CdSn₂Pb₃Te₆ (space group C2/m) | MACE-MPA-0 (machine-learned potential) | shear modulus (Hill average) 18.47 GPa | Young's modulus (Hill average) 47.72 GPa | Poisson's ratio (Hill average) 0.292 | longitudinal speed of sound in a polycrystal 2.953 km/s | transverse speed of sound in a polycrystal 1.602 km/s | elastic Debye temperature 165.3 K